DFT results

ZnCdV₂O₇ [C2, monoclinic], C2 order with 33% unlike pairs by PBE (remark: doubtful) → relative energy vs. the C2 ordering with 100% heteroatomic pairs 8.759 meV atom⁻¹
ZrGe2SiO8 [C2], C2 order with 50% unlike pairs by HSE06 (remark: doubtful: it includes the strain energy of another functional's geometry) → relative energy vs. the C2 ordering with 100% heteroatomic pairs -4.863 meV atom⁻¹